Computed values

Task: estimate the RPBE result for host Si-O bond close to the interface of an amorphous HfO2 film on amorphous SiO2 (1.3 Å into the amorphous SiO2 from interface 1, total charge 0, reaction: among the atoms of Si-O + NH3, a step that breaks Hf-O, Hf-O, Si-O, Si-N and N-H and forms Si-N and O-H) (remark: one path at one site in one model; may include a change elsewhere in the stack; not checked against measurements).
Answer: ΔE_rxn 0.42 eV

Q: What does HSE give for a regular As-As bond near the Al2O3/As-terminated In0.5Ga0.5As(001) interface (1.2 Å into the In0.5Ga0.5As from interface 2, the lower As-terminated (001) face of In0.5Ga0.5As against Al2O3, total charge 0, reaction: among the atoms of As-As + HF, a step that breaks As-H, As-As and Al-F and forms As-As, As-H, Al-O, Al-F, O-Al and Al-F) (remark: one path at one site in one model; not checked against measurements)?
A: The ΔE_rxn is -0.96 eV.

Q: What does RPBE give for an O vacancy near the interface of SiO2 on polar 4H-SiC surfaces (0.4 Å into the amorphous SiO2 from interface 2, the C face, (000-1), of 4H-SiC against SiO2, total charge 0, reaction: Si-C + NH3 → Si-NH2 + H-C) (remark: one path at one site in one model; an end point may not be fully relaxed; not checked against measurements)?
A: The ΔE_rxn is -0.75 eV.

Q: What does HISS give for a threefold-coordinated Ge atom bonded to three Si atoms near the interface of strain-relaxed Si0.75Ge0.25(001) with SiO2 (0.5 Å into the Si0.75Ge0.25 from interface 2, total charge 0, reaction: Ge-H → bare Ge + H in a nearby bond) (remark: one path at one site in one model; the products have a lower arrangement; the same calculation in HSE06 missed its lab check)?
A: The ΔE_rxn is 2.21 eV.

Task: estimate the HISS result for an unsaturated bond on a Ga atom bonded to three N atoms, close to the interface of SiO2 on the polar faces of GaN (0.7 Å into the GaN from interface 1, the Ga face, (0001), of GaN against SiO2, total charge 0, reaction: among the atoms of Ga-H + H2O, a step that breaks Ga-H and O-H and forms Ga-O, Ga-H and H-H) (remark: one path at one site in one model; not checked against measurements).
Answer: ΔE_rxn 1.09 eV

Q: What does RPBE give for a Si dangling bond (backed by three Si) near the interface of Al2O3 on Si(001) (0.9 Å into the Si from interface 1, the upper (001) face of Si against Al2O3, total charge 0, reaction: Si-H + NH3 → Si-NH2 + H2) (remark: one path at one site in one model; an end point may not be fully relaxed; the path dips below its start; not checked against measurements)?
A: The ΔE_rxn is -0.54 eV.

Task: estimate the r²SCAN result for a near-interfacial O vacancy in the am-Al2O3/ZnO(11-20) heterostructure (2.3 Å into the ZnO from interface 1, total charge 0, reaction: the O vacancy + H2 → 2 H on its cations) (remark: one path at one site in one model; not checked against measurements).
Answer: ΔE_rxn -1.14 eV

Q: What does HISS give for V_O defect in the interface region of Al2O3 on Al0.25Ga0.75N(0001) (1.1 Å into the amorphous Al2O3 from interface 2, the N face, (000-1), of Al0.25Ga0.75N against Al2O3, total charge +2, reaction: among the atoms of H in the O vacancy + H on a nearby anion, a step that breaks Al-O, Al-O, O-Al and O-H and forms O-H) (remark: one path at one site in one model; not checked against measurements)?
A: The ΔE_rxn is -0.46 eV.

Q: What does HISS give for an unsaturated bond on a Si atom bonded to three other Si atoms, close to the interface of HfSiO4 on Si(001) (0.6 Å into the Si from interface 1, the upper (001) face of Si against HfSiO4, total charge 0, reaction: Si• + H2S → Si-SH + H) (remark: one path at one site in one model; the released atom ends up bonded, not free; an end point may not be fully relaxed; the path dips below its start; not checked against measurements)?
A: The ΔE_rxn is 0.38 eV.

Task: estimate the r²SCAN result for vacant O site near the junction of SiO2 with the (001) surface of Si (0.0 Å into the Si from interface 1, total charge 0, reaction: Si-Si + NH3 → Si-NH2 + H-Si) (remark: one path at one site in one model; the bonds that change differ from those named; may include a change elsewhere in the stack; not checked against measurements).
Answer: ΔE_rxn 0.58 eV

Q: What does HSE give for a Ge dangling bond (backed by two Ge and one O) near the interface of HfO2 on Ge(001) (0.4 Å into the Ge from interface 2, the lower (001) face of Ge against HfO2, total charge 0, reaction: Ge• + H2O → Ge-OH + H) (remark: one path at one site in one model; the start was held apart, and is no minimum; the released atom ends up bonded, not free; may include a change elsewhere in the stack; the path dips below its start; not checked against measurements)?
A: The ΔE_rxn is 0.47 eV.

Task: estimate the r2SCAN+rVV10 result for a regular As-As bond near the Al2O3/As-terminated GaAs(001) interface (1.5 Å into the GaAs from interface 2, the lower As-terminated (001) face of GaAs against Al2O3, total charge 0, reaction: among the atoms of As-As + H2, a step that breaks As-As, As-H, As-H, O-Al and Al-H and forms As-H, As-H and As-H) (remark: one path at one site in one model; not checked against measurements).
Answer: ΔE_rxn -0.32 eV